a search for hops corrected in HSE06 (with a learned potential, which alone relaxed some or all structures) run on CaMnHfO4 (space group Pmc21), ion: Ca, by: vacancy, directions: 1 finished: HSE06 migration energy for vacancy-mediated Ca diffusion along the most favorable pathway = 0.59 eV
a search for hops corrected in HSE06 (with a learned potential, which alone relaxed some or all structures) run on CaMnCrO4 (space group Pc), ion: Ca, by: vacancy, directions: 1 (remark: here with no correction for the supercell's size) finished: HSE06 migration energy for vacancy-mediated Ca diffusion along the most favorable pathway = 0.64 eV